Simulation summary

1. Ta3MoGa2C2 (P3m1), Li substituting for Ga (next to 6 Ga and 6 Ta), 1 in 8: r²SCAN DOS within ~0.4 eV of EF 0.389 states/eV per atom